{"compound": "LaAuSe2", "space_group": "Pnnm", "method": "r2SCAN+D3(BJ)", "remark": "doubtful", "hole eff. mass (directional harmonic avg.) [m_e]": 0.723}
{"compound": "Mg2Y2LuIn", "space_group": "P-3m1", "system": "+1.5% biaxial strain in the (0001) plane", "method": "OFR2", "N(E) within ~0.2 eV of E_F [states/eV per atom]": 0.788, "E_strain [meV atom⁻¹]": 4.703, "average in-plane stress (tensile positive) [GPa]": 2.061}
{"compound": "Al3B2NAs4", "space_group": "R3m", "method": "MACE-MPA-0 (machine-learned potential)", "remark": "without LO-TO splitting", "highest optical phonon frequency at Γ [cm⁻¹]": 634}
{"compound": "V8NiPd2Pt", "space_group": "C2/m", "method": "r2SCAN meta-GGA", "density ρ [g/cm3]": 9.020, "average nearest-neighbor distance [Å]": 2.572, "cell parameter a [Å]": 8.015, "b-axis lattice constant [Å]": 6.702, "unit cell dimension c [Å]": 6.319, "∠(a, c) of the conventional cell [deg]": 108.5}
{"compound": "KLi2Cu3P2", "space_group": "R-3m", "method": "r2SCAN meta-GGA", "density ρ [g/cm3]": 3.620, "average nearest-neighbor distance [Å]": 2.538, "cell parameter a [Å]": 5.059, "unit cell dimension c [Å]": 18.97, "mean bond length between the Li site and its 14 nearest neighbours [Å]": 3.074}
{"compound": "Ti4CN3", "space_group": "R-3m", "method": "vdW-DF3-opt2", "N(E) within ~0.2 eV of E_F [states/eV per atom]": 0.370}
{"compound": "Co4Al2InGe", "space_group": "Pmmm", "method": "PBEsol+DMFT", "largest paramagnetic-state d-shell local moment at long times [μ_B]": 0.387, "maximum equal-time d-shell moment [μ_B]": 1.365, "ratio of the quasiparticle effective mass to the band mass": 1.636}
{"compound": "WPd3", "space_group": "I4/mmm", "system": "at 5 GPa", "method": "HSE06 hybrid DFT", "lowest optical phonon frequency at Γ (imaginary shown as negative) [cm⁻¹]": 126.7}